r²SCAN+rVV10 gives the reaction PH3(g) → PH2* + H* (dissociative adsorption; PH2 goes to the Ga atom and H to the As atom) at two bonded surface atoms (bare Ga and bare As) on clean GaAs(111)A-2×2 (1.66 nm² cell) a P-Ga distance at the transition state (a bond that the reaction forms) of 2.39 Å, a H-As distance at the transition state (a bond that the reaction forms) of 1.74 Å, a P-H distance at the transition state (a bond that the reaction breaks) of 1.80 Å and a lower bound on the transition state's imaginary frequency of 798 cm-1.